At the DFT (r2SCAN) level, the 12 O atoms (those within 4 Å of the defect) at interstitial H (charge -1; as H on metal; nearest metals Ga at 1.7 Å, Zn at 1.7 Å, Ga at 3.0 Å, In at 3.3 Å and Ga at 3.4 Å) in amorphous InGaZnO₄ (remark: not checked against measurements; a learned potential made the glass; the structure isn't a minimum in HSE06; usually not the lowest form at this charge; without the cell's charged background, about 0.2 eV higher per unit of positive charge) shows a mean initial-state O 1s binding-energy shift (relative to the same atoms without the defect) of -0.13 eV.
According to a mean-field microkinetic model on r2SCAN+rVV10//rev-vdW-DF2 (worse than guessing on published processes), AB-type thermal Ru ALD on Ru(0001) (A = Ru(dmpd)(EtCp), B = O₂) (doses: 10 Pa for 2 s then 100 Pa for 10 s, with 5 s purges, dmpd: 2,4-dimethylpentadienyl) (remark: this model missed its lab check; the model has no sink for the precursor's carbon, so any that stays limits growth; no growth of Ru, with solid RuO2 favoured; that may be false, as this functional puts deposition too far uphill) has a net Ru growth per cycle (200 °C) of 0.00 atoms/nm².
At the optB88-vdW//r2SCAN+rVV10 level, the reaction [C4H10N]* + MoO2Cl2 → Cl* + [C4H10N]MoO2Cl* at a full inhibitor layer of butylamine (bound by BuNH2 → C4H10N* + ½ H2; 5.9 per nm²) on clean Mo(110) (A = 1.54 nm² per cell) (remark: not checked against measurements; other bonds change too) shows a reaction energy (from the separated reactants to the adsorbed products) of -2.07 eV and a reaction energy (from the separated reactants to the separated products) of 0.50 eV.
At the DFT (r2SCAN) level, Si diffusion via vacancies in ditantalum nitride (P3̄1m, trigonal) (on the Ta sublattice, in a pair with one Ta vacancy) shows a Bader charge of Si (in the lowest state) of 0.13 e, a magnetic moment of Si (in the lowest state) of 0.0 μB, a relaxation volume (in the lowest state) of -3.7 Å³ and a shortest Si-N distance (in the lowest state) of 1.87 Å.